DFT results

Calculations on orthorhombic Pd5Sn [Cmme] with r2SCAN yield a magnetic moment per atom of 0.00 Bohr magnetons per atom.
With r2SCAN, we obtain for rhombohedral Li24RuNb7O32 [R3m] (remark: the magnetic order is undecided) a magnetic moment per atom of 0.05 Bohr magnetons per atom.